Simulation summary

[DFT-LDA] orthorhombic ordered CdSe0.25Te0.75 (Amm2, No. 38): volume = 32.0 Å³ per atom
[GGA-PBEsol] tetragonal RuAuZn2 (P4/mmm, No. 123), neutral Au vacancy, 32-atom cell, from the pure elements: defect formation energy = 1.41 eV
[Hartree-Fock] monoclinic KInGe2O6 (C2/c, No. 15), S at the O position (site 2 of 3), 1 in 24: calculated widest gap near the Fermi level = 11.31 eV, calculated gap between filled and empty levels = 11.31 eV
[GGA-PBEsol] monoclinic TaV5C6 (C2/m, No. 12), (010) surface, 13.3 Å film: work function = 4.46 eV
[r²SCAN] orthorhombic Sn2GeSi9 (Pmm2, No. 25), neutral Si vacancy (site 5 of 9), 48-atom cell: mean outward shift of the defect site's first shell of neighbours = -0.117 Å, largest shift of a host atom = 0.218 Å
[HSE12s] orthorhombic Cu2ZnSnO4 (Pmm2, No. 25), Al at the Zn position, 1 in 4: net spin moment of the cell = 3 μB, largest spin moment on one atom = 0.790 μB
[HSE] cubic TaMo3 (Fm-3m, No. 225), (110) surface, 8.9 Å film: calculated band gap = 0.00 eV
[TM] orthorhombic In2AlSb3 (Pmmn, No. 59), neutral In vacancy (site 2 of 2), 24-atom cell, from the pure elements (remark: doubtful: it includes the strain energy of another functional's geometry): defect formation energy = 0.90 eV